Calculated properties

At the r²SCAN+rVV10 level, wurtzite-structure GaN with 16.7% of its cation sites occupied by Lu ((0001) film, biaxial strain ε = -3%, one Ga40Lu8N48 quasirandom cell, lowest-lying unconstrained +P to −P path found, 48 f.u.) shows a transition-state cell volume normalized per cation site of 23.75 Å³, an axial ratio c/a at the transition state of 1.727 and a calculated band gap (at the transition state) of 2.23 eV.
According to scalar-relativistic PBE0, a free pair of neutral titanium and cesium atoms (spin treatment: unrestricted, state: lowest found) (remark: unlike r2SCAN's) has a 2M_S at R = 0.4 Å of 3 and a 2M_S at R = 1.5 Å of 3.
At the LAK on r²SCAN geometries level, a Zn atom (bonded to 5 O; 3.71 Å from the defect) at an O vacancy holding two H (charge +2; as one H on metal and a hydroxyl; the missing O was bonded to 2 In, 1 Ga and 1 Zn; nearest metals In at 2.0 Å, In at 2.2 Å, Ga at 2.2 Å, Zn at 2.9 Å and Ga at 3.4 Å) in amorphous oxide with a metal composition of In:Ga:Zn = 3:1:2 (remark: such values missed their lab check; a learned potential made the glass) shows a nuclear quadrupole coupling constant C_Q of ⁶⁷Zn of 15.4 MHz.
At the ωB97M-V//ωB97X-D3(BJ) level, gaseous Zn(NEt2)2 (name: bis(diethylamido)zinc) (remark: the ion is at best metastable) shows a Zn-centred 4s character of the orbital holding the additional electron in the structurally relaxed anion of 44 %, a N-centred 2p character of the orbital holding the additional electron in the structurally relaxed anion of 17 %, a N-centred 2s character of the orbital holding the additional electron in the structurally relaxed anion of 4 %, a H-centred 1s character of the orbital holding the additional electron in the structurally relaxed anion of 4 %, a proportion of the additional electron's orbital in the relaxed negative ion not described by the free atoms' occupied shells of 27 % and a root-mean-square radius of the excess electron's orbital at the optimized anion geometry of 2.3 Å.
According to r²SCAN+rVV10, Mg on Sn's site in free-standing monolayer 1T-SnSe2 (remark: a lower bound, as the guest's own compounds aren't counted; not checked against measurements) has a formation energy of the neutral defect (Sn-rich, Mg from hcp Mg) of -0.26 eV and a formation energy of the neutral defect (Se-rich, Mg from hcp Mg) of -1.37 eV.
According to optB88-vdW//r²SCAN+rVV10, acetylacetone (enol) adsorbed on clean (111) facet of Pt (1.07 nm² supercell) (remark: not checked against measurements; its electronic state is in doubt) has an adsorption energy for molecular (undissociated) adsorption, negative if favourable of -1.13 eV.
At the r²SCAN level, an O atom (bonded to 1 In and 2 Zn; to 1 In and 3 Zn without the defect; 3.30 Å from the defect) at an O vacancy (charge +2; the missing O was bonded to 2 In and 1 Ga; nearest metals Ga at 2.0 Å, Ga at 2.4 Å, In at 2.4 Å, In at 3.0 Å and Ga at 3.0 Å) in amorphous oxide with a metal composition of In:Ga:Zn = 1:3:2 (remark: such values missed their lab check; a learned potential made the glass; includes a lasting rearrangement of the glass) shows a ¹⁷O quadrupole coupling constant (C_Q) of 3.06 MHz and a quadrupole asymmetry parameter η of 0.26.
According to r²SCAN ΔSCF on HSE06 geometries, the mean line of the regular N atoms inside the amorphous Si3N4 in a stack of Si3N4 on GaN(1-100) (remark: one small model of the interface; includes this model's interface dipole) has a N 1s chemical shift from the average binding energy in the bulk-like region of the GaN of -0.28 eV.
According to r²SCAN+rVV10//rev-vdW-DF2, atomic titanium on Al-terminated gamma-TiAl(110) (surface cell area 1.37 nm²) (remark: not checked against measurements; lies above a mixture of thinner and denser layers in rev-vdW-DF2; the slab's lower magnetic state isn't used) has an average formation energy per adsorbate with respect to solid Ti, 16.1 adsorbates/nm² of 0.14 eV.
According to RPBE on rescaled r²SCAN geometries, the bound O–vacancy pair, with the vacancy on the Rh site, in rhodium aluminide (RhAl) (space group Pm-3m) (remark: not checked against measurements) has a log10 of the vacancy concentration per host atom required to trap 50% of the O at 100 °C of -29.6, a log10 of the vacancy concentration per host atom required to trap 50% of the O at 400 °C of -16.7 and a log10 of the vacancy concentration per host atom required to trap 50% of the O at 800 °C of -10.7.
According to transition-state theory with Eckart tunneling on r²SCAN-D4//ωB97X-D3(BJ), the gas-phase ligand exchange SiBr4 + AlCl3 → SiBr3Cl + AlBrCl2 (remark: not checked against measurements) has a log10 k_HPL at 100 °C (k in cm³/molecule/s) of -23.2, a log10 k_HPL at 200 °C (k in cm³/molecule/s) of -21.4, a log10 k_HPL at 300 °C (k in cm³/molecule/s) of -20.3 and a log10 k_HPL at 400 °C (k in cm³/molecule/s) of -19.4.
At the LAK on r²SCAN geometries level, a Ga atom (bonded to 5 O; 3.88 Å from the defect) at interstitial H (charge -1; as H on metal; nearest metals Zn at 1.7 Å, Zn at 1.7 Å, Zn at 2.6 Å, Ga at 2.6 Å and Zn at 3.4 Å) in amorphous ternary oxide containing gallium and zinc in a mole ratio of 1 to 2 (remark: such values missed their lab check; a learned potential made the glass; usually not the lowest form at this charge) shows a C_Q (e²qQ/h) of ⁷¹Ga of 7.7 MHz.
At the PBEsol level, (Mg, W) co-doped SrTiO3 perovskite (1 Mg and 1 W on Ti sites per 4 f.u.) (lowest arrangement found, stress-free, space group P-1, pseudocubic axes a ≤ b ≤ c, single domain at 0 K and fixed strain) (remark: the same calculation in r2SCAN+rVV10 missed its lab check; functionals disagree over twofold along one direction; omits the quantum motion that keeps real SrTiO3 non-polar) shows a lowest principal static k-value of 136, a middle eigenvalue of the static dielectric tensor of 268 and a largest eigenvalue of the static dielectric tensor of 290.
At the optB88-vdW//rev-vdW-DF2 level, atomic O adsorbed on Mo(110) precovered with 2.7 N(CH3)2 per nm² (1.12 nm² cell) (remark: the same calculation in rev-vdW-DF2 missed its lab check on clean surfaces) shows a formation energy with H2O(g) and H2(g) as reference states of -1.96 eV and an adsorption energy penalty vs. the clean surface (positive = weaker binding) of -0.05 eV.
At the HSE06 on r²SCAN geometries level, an In atom (bonded to 4 O; 3.39 Å from the defect) at an O vacancy holding one H (charge +1; as H on metal; the missing O was bonded to 2 In and 2 Zn; nearest metals In at 2.0 Å, Zn at 2.2 Å, In at 2.3 Å, Zn at 2.6 Å and In at 3.4 Å) in amorphous oxide with a metal composition of In:Ga:Zn = 4:2:3 (remark: such values missed their lab check, which had only other elements; a learned potential made the glass) shows a ¹¹⁵In NMR quadrupolar coupling parameter C_Q of -363 MHz.
According to PBEsol ΔSCF on HSE06 geometries, an O atom (bonded to 1 Si at 1.70 Å, 1 Zr at 2.06 Å and 1 Hf at 2.20 Å; 2.2 Å from the defect's centre; 0.1 Å into the amorphous SiO2 from the interface) at an O vacancy (charge -2; 0.3 Å into the orthorhombic Hf0.5Zr0.5O2 from the interface) in a stack of orthorhombic-phase (100) Hf0.5Zr0.5O2 on top of a-SiO2 (remark: atoms' shifts narrowly missed their lab check; one small model of the interface; the alloy is an ordered stand-in) has an O 1s core-level shift (CLS) referenced to the same atom in the defect-free cell of -1.17 eV, an O 1s initial-state shift referenced to the same atom without the defect of -0.75 eV and a contribution of final-state screening to the oxygen 1s XPS shift compared with the same atom without the defect of -0.42 eV.
At the r²SCAN+rVV10 level, an O atom (bonded to 3 Ir of the surface) of reacted O3 (split into O2 (on Ir) and O (on Ir)) on Ir(111), with a quarter layer of O in fcc hollows (2×2) (coverage 0.98 per nm²) (remark: other products may be lower) shows a d_min(O_ads–Ir_surf) of 2.01 Å, a maximum O–Ir bond distance to the substrate of 2.05 Å and a height z (z = 0 at the top heavy atom of the adsorbate-free surface) of 0.1 Å.
According to HSE06, polar orthorhombic (Pca21) Hf0.5Zr0.5O2 with Ce on 3.12% of the cation sites (stress-free, one quasi-random Zr16Hf15CeO64 cell, single domain, axis 1 the long one and 3 along the polarization as counted from fluorite) (remark: not checked against measurements) has an elastic stiffness C11 of 360 GPa, an elastic stiffness C22 of 411 GPa, an elastic stiffness C33 of 402 GPa, an elastic stiffness C23 of 133 GPa, an elastic stiffness C13 of 105 GPa and an elastic stiffness C12 of 140 GPa.
According to rev-vdW-DF2, the CH3NC(CH3)NC* + O* → CH2NC(CH3)NC* + OH* step on the (0001) surface of Ru has a transition-state C–H bond length for the bond being broken of 1.46 Å, a r(H···O) of the newly forming bond in the transition structure of 1.24 Å, a transition-state imaginary-mode wavenumber with immobile slab atoms, sign dropped of 1382 cm-1, a net atomic Bader charges summed over the adsorbate in the transition state of -1.42 e and a ΔZPE‡ (forward) of -0.15 eV.
At the ωB97M-V//r²SCAN+rVV10 level, the etch reaction MgCl2(s) + 2 H(Me2amd)(g) → Mg(Me2amd)2(g) + 2 HCl(g) (Me2amd = N,N'-dimethylacetamidinate) of MgCl2 (bulk) (space group R-3m) (remark: only r2SCAN+rVV10 has a lab check's verdict) shows an energy change of the overall reaction per etched atom of 3.35 eV.
According to ωB97M-V//ωB97X-D3(BJ), gaseous AlMe(nPr) (name: methyl(propyl)aluminium) has an Al 3p contribution to the orbital from which the electron is removed in vertical ionisation of 44 %, an Al 3s contribution to the orbital from which the electron is removed in vertical ionisation of 26 %, a C 2p contribution to the orbital from which the electron is removed in vertical ionisation of 16 %, a H 1s contribution to the orbital from which the electron is removed in vertical ionisation of 4 %, a weight of the vertical-ionisation hole orbital outside the span of the occupied free-atom shells of 6 % and an RMS radius of the orbital vacated by vertical ionization of 1.9 Å.
According to HSE06 on r²SCAN geometries, an In atom (neighbours O at 2.08, 2.11, 2.21, 2.25, 2.42 and 2.46 Å; nearest metal Ga at 3.18 Å; 5.35 Å from the defect) at an O vacancy (charge +1; the missing O was bonded to 2 In, 1 Ga and 1 Zn; nearest metals Zn at 1.8 Å, In at 2.0 Å, Ga at 2.1 Å, In at 3.1 Å and Ga at 3.6 Å) in a-InGaZnO4 obtained at a quenching rate of 3 K ps⁻¹ (remark: not checked against measurements; a learned potential made the glass; it may ionize in a larger cell; this method's Ga and In couplings were 30 to 70% too small in two measured radicals; the isotropic part lacks core polarization; this form is never the stable one in HSE06) has an isotropic hyperfine parameter a for In-115 of 94.0 MHz, a ¹¹⁵In HFCC (smallest-magnitude principal component) of 92.0 MHz, a ¹¹⁵In HFCC (intermediate-magnitude principal component) of 93.0 MHz and an A_max(¹¹⁵In) (hyperfine principal value of largest magnitude) of 98.0 MHz.
At the DD-RSH-CAM level, S on the F site in fluorite calcium fluoride (remark: a further charge may be stable; the carriers may be the host's own; a charge may not be stable; this method missed its lab check) shows a highest stable defect charge state of 5 e.
According to HSE06 on r²SCAN+rVV10 geometries, non-polar orthorhombic (Pbcn) HfO2 with Y on 6.25% of the cation sites, compensating vacancies on 1.56% of the O sites and uncompensated vacancies on 3.12% of the O sites (stress-free, one quasi-random Hf30Y2O61 cell) (remark: not checked against measurements; an electronic state is unsure) has a calculated band gap (counting any defect levels) of 1.44 eV.